First-principles data

## first intermediate in the aqueous cleavage of the W-O bond of WO2(OH)-OWO2OH (a cluster model of WO3) by H2O2 (keeping its O-O bond), 3 further explicit waters, etchant at 1 mol/L, a path on which the metal first binds the new group; at this point: with the bond whole and a new group other than water on the metal
B3LYP-D4/C-PCM results
W-O distance (bond to the leaving group): 1.973 Å

## gaseous WOBr4, name: tetrabromooxotungsten
ωB97X-D3(BJ) results
W-O distance: 1.659 Å
W-Br distance (center to ligand): 2.431 Å
smallest Br-W-Br angle: 87 degrees
largest Br-W-Br angle: 152 degrees
Br-W-O angle: 104 degrees

## gaseous WOF, name: fluorooxotungsten
ωB97X-D3(BJ) results
W-O distance: 1.692 Å
W-F distance: 1.901 Å
F-W-O angle: 145 degrees

## gaseous WOCl, name: chlorooxotungsten
ωB97X-D3(BJ) results
W-O distance: 1.686 Å
W-Cl distance: 2.300 Å
Cl-W-O angle: 140 degrees

## the second intermediate in the aqueous cleavage of the W-O bond of WO2(OH)-OWO2OH (a cluster model of WO3) by H2O2 (keeping its O-O bond), 3 further explicit waters, etchant at 1 mol/L, a path on which the metal first binds the new group; at this point: with the bond whole and a new group other than water on the metal
B3LYP-D4/C-PCM results
W-O distance (bond to the leaving group): 2.451 Å

## first saddle point along the W–O bond-breaking path for WO2(OH)-OWO2OH (WO3 cluster model) + Cl⁻ in water, 3 further explicit waters, etchant at 1 mol/L, a path on which the metal first binds the new group; at this point: W-Cl forms
B3LYP-D4/C-PCM results
W-O distance (bond to the leaving group): 1.875 Å
magnitude of the imaginary frequency: 67 cm-1
W-Cl distance (forming bond): 3.240 Å
angle between the forming bond and the bond to the leaving group: 78 degrees

## gaseous WO2(NH2)2, name: diamidodioxotungsten
ωB97X-D3(BJ) results
W-O distance (center to ligand): 1.707 Å
W-N distance (center to ligand): 1.948 Å
N-W-N angle: 112 degrees
N-W-O angle: 108 degrees
O-W-O angle: 114 degrees

## gaseous WOCl4⁺, doublet, cation of: tetrachlorooxotungsten
ωB97X-D3(BJ) results
W-O distance: 1.649 Å
shortest W-Cl distance (center to ligand): 2.198 Å
longest W-Cl distance (center to ligand): 2.378 Å
smallest Cl-W-Cl angle: 64 degrees
largest Cl-W-Cl angle: 144 degrees
smallest Cl-W-O angle: 104 degrees